{"compound": "gas-phase conversion of MoCl5 to Mo(SiH3)Cl4 via silylation by SiH4 with release of HCl", "method": "transition-state theory with Eckart tunneling on ωB97M-V//ωB97X-D3(BJ) (ωB97X-V for some structures)", "remark": "not checked against measurements", "log10 of the rate constant in cm³ molecule⁻¹ s⁻¹ (100 °C, high-pressure limit)": -25.2, "log10 of the rate constant in cm³ molecule⁻¹ s⁻¹ (200 °C, high-pressure limit)": -22.7, "log10 of the rate constant in cm³ molecule⁻¹ s⁻¹ (300 °C, high-pressure limit)": -21.0, "log10 of the rate constant in cm³ molecule⁻¹ s⁻¹ (400 °C, high-pressure limit)": -19.7}
{"compound": "a-InGaZnO (In:Ga:Zn = 1:3:6)", "system": "In atom (bonded to 5 O; to 6 O without the defect; 2.59 Å from the defect) at an O vacancy (charge +2; the missing O was bonded to 1 In, 2 Ga and 1 Zn; nearest metals Zn at 2.3 Å, In at 2.6 Å, Ga at 2.8 Å, Ga at 2.9 Å and Ga at 3.1 Å)", "method": "r²SCAN", "remark": "not checked against measurements; a learned potential made the glass; without the cell's charged background, about 0.2 eV higher per unit of positive charge; with the core hole its sign may differ", "initial-state In 1s binding-energy shift (relative to its element's mean in the defect-free film) [eV]": 0.40, "initial-state In 1s binding-energy shift (relative to the same atom without the defect) [eV]": 0.19}
{"compound": "an extra Cu atom in amorphous Y2O3", "system": "charge -1, Fermi level at mid-gap, mean over cells' lowest sites", "method": "HSE06 on r2SCAN geometries", "remark": "not checked against measurements; a learned potential made the glass; charge or spin leaves the guest in some cells; the glass settled further in some cells", "solution energy (against a free Cu atom) [eV]": -0.28}
{"compound": "amorphous InGaZnO4 (a-InGaZnO4)", "system": "O atom (bonded to 1 In, 1 Ga and 1 Zn; 2.89 Å from the defect) at an O vacancy (charge +2; the missing O was bonded to 2 In and 2 Zn; nearest metals Zn at 2.2 Å, In at 2.3 Å, In at 2.4 Å, Zn at 2.5 Å and Zn at 3.4 Å)", "method": "LAK on r2SCAN geometries", "remark": "such values missed their lab check; a learned potential made the glass; the sign means little, as η is near 1", "quadrupole coupling C_Q of ¹⁷O [MHz]": -3.84}